{"formula": "AlGa3PAs2Sb", "sg": "P1", "case": "neutral P interstitial, 32-atom cell, from the pure elements", "xc": "r2SCAN+D3(BJ)-ATM", "remark": "doubtful: it includes the strain energy of another functional's geometry", "formation energy E_f [eV]": 2.65}
{"formula": "silicon-II", "case": "neutral interstitial nitrogen (N_i), 32-atom cell, chemical potentials of the pure elements", "xc": "PBEsol", "formation energy E_f [eV]": 0.17}
{"formula": "HfZrSi2O8", "sg": "I-4, No. 82", "case": "neutral missing oxygen atom (v_O) (site 1 of 2), 24-atom cell, chemical potentials of the pure elements", "xc": "PBEsol", "formation energy E_f [eV]": 5.82}
{"formula": "ZrWN2", "sg": "P-6m2, No. 187", "case": "neutral missing tungsten atom (v_W), 32-atom cell, chemical potentials of the pure elements", "xc": "BLYP", "remark": "doubtful: it includes the strain energy of another functional's geometry", "formation energy E_f [eV]": -1.95}
{"formula": "Mg5Cd2O7", "sg": "C2/m, No. 12", "case": "neutral missing oxygen atom (v_O) (site 4 of 4), 42-atom cell, chemical potentials of the pure elements", "xc": "PBE+D3(BJ)", "remark": "doubtful: it includes the strain energy of another functional's geometry", "formation energy E_f [eV]": 4.11}
{"formula": "Ta2NbSi6", "sg": "C222, No. 21", "case": "neutral tantalum-on-niobium antisite (Ta_Nb), 36-atom cell, chemical potentials of the pure elements", "xc": "RPBE", "remark": "doubtful: it includes the strain energy of another functional's geometry", "formation energy E_f [eV]": 0.27}
{"formula": "In2AlP2Sb", "sg": "Imm2, No. 44", "case": "neutral missing phosphorus atom (v_P) (next to 2 Al and 2 In), 30-atom cell, chemical potentials of the pure elements", "xc": "r2SCAN", "formation energy E_f [eV]": 3.43}
{"formula": "HfZr2S6", "sg": "P-3m1", "case": "neutral Zr-on-Hf antisite, 36-atom cell, from the pure elements", "xc": "PET-OMat-S (machine-learned potential)", "formation energy E_f [eV]": -0.14}